Calculations on GaP doped to 10^19 cm⁻³ with beryllium and grown at 1000 °C with the anion chemical potential a fraction 0.58 of the way from the anion-poor to the anion-rich limit with HSE (33% exact exchange) defect energies in mass action yield a log10 of the hole concentration in cm⁻³ of 19.00.
Calculations on substitutional N on the O site (N(O)) in InIrV₂O₈ [C2/m] with r²SCAN yield an acceptor emission bandwidth at RT of 0.40 eV and a Huang–Rhys parameter S of the defect center of 3.8.
With r²SCAN, we obtain for Y₃Pd₁₃Sb₂ [P4/mmm] a mean atomic volume of 17.8 Å³ per atom.
Calculations on Zr₃Pb₂H₄ [I4/mmm] with r²SCAN yield a mean atomic volume of 14.3 Å³ per atom.
Calculations on SiC: 4H-SiC with 1 C and 2 N added, structure 00af9e with PBEsol yield an energy relative to the starting structure of -0.53 eV.
With PBE, we obtain for Cu with 0.155% In, 80 nm grains and Σ5(310) boundaries an energy of segregation of -0.940 eV.
Calculations on Ag₃AsS₄ (silver thioarsenate) [Pmn2₁] with DD-RSH-CAM with spin-orbit coupling yield a calculated DD-RSH-CAM direct–fundamental gap difference E_g,dir − E_g of 0.00 eV.
With r²SCAN+rVV10, we obtain for LaNbO2F4 [P63/m] an E_form of -3.77 eV/atom.
Calculations on SrTh₄Co₃Ni [Pmmn] with r²SCAN+rVV10 yield a mean atomic volume of 23.5 Å³ per atom.
With PBEsol, we obtain for Tl in Cu at 245 °C a solute-vacancy binding energy E_b of 0.407 eV and a solute relaxation volume of 11.5 Å^3.
Calculations on CoSn₂Ge [Cmce] with r²SCAN yield a mean atomic volume of 19.0 Å³ per atom.
With optB86b-vdW, we obtain for Al2CCl2 [R-3m] an E_form of -0.82 eV/atom.